Simulation summary

Bi substituting for Zn (site 1 of 2) in Cd2Hg3Zn3S8 in P-4 (1 in 6) was studied in r²SCAN+D3(BJ)-ATM, where its ΔE_sub equals 2.94 eV.
Within HSEsol, PbMg₂F₆ in P3̄1m is found to have a computed minimum direct band gap of 6.671 eV.
Within PBEsol, the neutral Vac_S defect (site 1 of 3) in a sheet of AgP₂VS₆ (simulation box of 20 atoms) (remark: not the ground state) is found to have a N(E) within ~0.4 eV of E_F of 0.314 states/eV per atom, a DOS spin polarization near E_F of 13.08 %, a cell spin magnetic moment of 2.099 μB and a maximum site-projected spin moment of 1.160 μB.
RhPCl2 in P3m1 was studied in HSE06+D3, where its cell volume per atom equals 20.0 Å3/atom.
Within r²SCAN+SOC, the (100) surface plane of Ag₈Ge in I4/mmm (slab thickness = 17.2 Å) (remark: doubtful: it includes the strain energy of another functional's geometry) is found to have a surface energy σ of 1.03 J m⁻².
Within HSE06, the (11-20) surface of In4GaAsSb4 in R3m (6.7 Å film) (remark: doubtful: it includes the strain energy of another functional's geometry) is found to have a surface energy σ of 0.46 J m⁻².
The (112̄0) surface plane of CuYP in P6̄m2 (slab thickness = 11.7 Å) was studied in HISS (remark: doubtful: it includes the strain energy of another functional's geometry), where its surface energy σ equals 1.58 J m⁻².
SnCs₂Cl₂At₂ in I4/mmm was studied in r²SCAN, where its cell volume per atom equals 44.2 Å3/atom.